{"compound": "In1 Pt2", "space_group": "#141", "system": "(114)-oriented surface", "method": "DFT (r2SCAN)", "surface formation energy [J/m^2]": 1.31}
{"compound": "NiAs-type IrSb", "system": "(20-21)-oriented surface", "method": "DFT-PBEsol", "surface formation energy [J/m^2]": 1.11}
{"compound": "InBi", "space_group": "Fm-3m", "system": "(210) surface", "method": "r2SCAN+rVV10", "surface formation energy [J/m^2]": 0.55}
{"compound": "Cu2ZnGeSeS3", "space_group": "Cm", "system": "(100) surface", "method": "DFT (r2SCAN)", "remark": "may be polar", "surface formation energy [J/m^2]": 0.55}
{"compound": "Be2 Pt1 Ta2", "space_group": "#127", "system": "(111)-oriented surface", "method": "DFT (r2SCAN)", "surface formation energy [J/m^2]": 2.94}
{"compound": "D019 Ti3Al", "system": "(20-21)-oriented surface", "method": "DFT (r2SCAN)", "surface formation energy [J/m^2]": 2.12}
{"compound": "YAgIn2", "space_group": "I4/mmm", "system": "(116) surface", "method": "DFT (r2SCAN)", "surface formation energy [J/m^2]": 1.00}
{"compound": "Li4 Pt3 Zn2", "space_group": "#66", "system": "(110)-oriented surface", "method": "r2SCAN+rVV10", "surface formation energy [J/m^2]": 1.14}